Calculated properties

PBE0-D3(BJ)//ωB97X-D3(BJ) gives the gas-phase ion-pair formation e⁻ + AlMe(SH) → AlMe⁺ + SH⁻ + e⁻ (remark: not checked against measurements) a minimum energy thermochemically required for the reaction at 0 K of 8.16 eV.
r2SCAN-D4//ωB97X-D3(BJ) gives the gas-phase dissociative ionization e⁻ + BH2Et → BH2 + C2H5⁺ + 2 e⁻ (remark: not checked against measurements) a minimum energy thermochemically required for the reaction at 0 K of 12.31 eV.
ωB97M-V//ωB97X-D3(BJ) predicts that the gas-phase dissociative electron attachment e⁻ + (SiMeCl2)2 → SiMeCl2⁻ + SiMeCl2 (parent molecule: 1,1,2,2-tetrachloro-1,2-dimethyldisilane) (remark: not checked against measurements) has a minimum energy thermochemically required for the reaction at 0 K of 1.16 eV.
CCSD(T)//ωB97X-D3(BJ) predicts that the gas-phase dissociative ionization e⁻ + Al(iPr) → Al⁺ + iPr + 2 e⁻ (remark: not checked against measurements) has a minimum energy thermochemically required for the reaction at 0 K of 8.56 eV.
r2SCAN-D4//ωB97X-D3(BJ) predicts that the gas-phase dissociative ionization e⁻ + GaCl2(OSiMe3) → GaCl(OSiMe3) + Cl⁺ + 2 e⁻ (remark: not checked against measurements) has a minimum energy thermochemically required for the reaction at 0 K of 17.21 eV.
ωB97M-V//ωB97X-D3(BJ) predicts that the gas-phase ion-pair formation e⁻ + SiMe3(dmae) → SiMe2(dmae)⁺ + CH3⁻ + e⁻ (dmae: 2-dimethylaminoethoxo) (remark: not checked against measurements) has a minimum energy thermochemically required for the reaction at 0 K of 7.66 eV.
CCSD(T)//ωB97X-D3(BJ) gives the gas-phase dissociative ionization e⁻ + HfCpBr → HfBr⁺ + Cp + 2 e⁻ (remark: not checked against measurements; a ground state's spin is unsure) a minimum energy thermochemically required for the reaction at 0 K of 11.65 eV.
ωB97M-V//ωB97X-D3(BJ) predicts that the loss of Br⁻ from NH₂Br on gas-phase electron attachment to leave neutral NH₂ (remark: not checked against measurements) has a minimum energy thermochemically required for the reaction at 0 K of -1.13 eV.
B2GP-PLYP-D3(BJ)//ωB97X-D3(BJ) predicts that the gas-phase dissociative electron attachment e⁻ + Ti(NMe2)3 → Ti(NMe2)2⁻ + NMe2 (remark: not checked against measurements; spin-contaminated) has a minimum energy thermochemically required for the reaction at 0 K of 3.49 eV.
r2SCAN-D4//ωB97X-D3(BJ) gives the gas-phase dissociative electron attachment e⁻ + B(iPr)Cl2 → B(iPr)Cl⁻ + Cl (remark: not checked against measurements) a minimum energy thermochemically required for the reaction at 0 K of 4.62 eV.
ωB97M-V//ωB97X-D3(BJ) gives the gas-phase dissociative ionization e⁻ + Ti(MeCp)F3 → TiF3 + MeCp⁺ + 2 e⁻ (remark: not checked against measurements; a ground state's spin is unsure) a minimum energy thermochemically required for the reaction at 0 K of 11.01 eV.
PBE0-D3(BJ)//ωB97X-D3(BJ) predicts that the gas-phase dissociative electron attachment e⁻ + TaF4(NCO) → TaF3(NCO) + F⁻ (remark: not checked against measurements) has a minimum energy thermochemically required for the reaction at 0 K of 2.60 eV.
CCSD(T)//ωB97X-D3(BJ) gives the gas-phase dissociative ionization e⁻ + RuFCl2 → RuFCl⁺ + Cl + 2 e⁻ (remark: not checked against measurements) a minimum energy thermochemically required for the reaction at 0 K of 12.48 eV.
r2SCAN-D4//ωB97X-D3(BJ) predicts that the SiH₃⁺ + Sn(SiH₃)₂ + 2e⁻ fragmentation channel of gas-phase Sn(SiH₃)₃ under electron impact (remark: not checked against measurements) has a minimum energy thermochemically required for the reaction at 0 K of 10.32 eV.
PBE0-D3(BJ)//ωB97X-D3(BJ) gives the gas-phase dissociative ionization e⁻ + Si(allyl)(OMe)3 → Si(OMe)3⁺ + allyl + 2 e⁻ (remark: not checked against measurements) a minimum energy thermochemically required for the reaction at 0 K of 9.42 eV.
B2GP-PLYP-D3(BJ)//ωB97X-D3(BJ) gives the gas-phase dissociative electron attachment e⁻ + ZnH(NEtMe) → Zn(NEtMe)⁻ + H (remark: not checked against measurements) a minimum energy thermochemically required for the reaction at 0 K of 2.10 eV.